Simulation summary

a free-standing (-111) film of 5 cation layers cut from monoclinic (P21/c) ZrO2, with 3 HCl taken up on each face per 44 Å² cell
functional: r²SCAN+rVV10
remark: not checked against measurements
effective coordination number in cation layer 1 (counted from the surface, mean of both faces): 6.6
effective coordination number in cation layer 2 (counted from the surface, mean of both faces): 6.7
effective coordination number in cation layer 3 (counted from the surface, mean of both faces): 6.7

a free-standing (100) film of 4 cation layers cut from polar orthorhombic (Pca21) HfO2, polar axis c, bare
functional: r²SCAN+rVV10
remark: not checked against measurements
effective coordination number in cation layer 1 (counted from the surface, mean of both faces): 4.8
effective coordination number in cation layer 2 (counted from the surface, mean of both faces): 5.9

free-standing (112) slab of tetragonal (P42/nmc) Hf0.5Zr0.5O2 with 8 cation layers, 3.6 × 3.6 × 5.2 Å cell setting, Hf/Zr ordered in alternate layers, 3 O removed per 37 Å² of each surface and 2 F added per atom removed
functional: r²SCAN+rVV10
remark: not checked against measurements; the film left that phase as it relaxed, and what it became depends on the search
effective coordination number in cation layer 1 (counted from the surface, mean of both faces): 5.7
effective coordination number in cation layer 2 (counted from the surface, mean of both faces): 6.8
effective coordination number in cation layer 3 (counted from the surface, mean of both faces): 7.25
effective coordination number in cation layer 4 (counted from the surface, mean of both faces): 6.0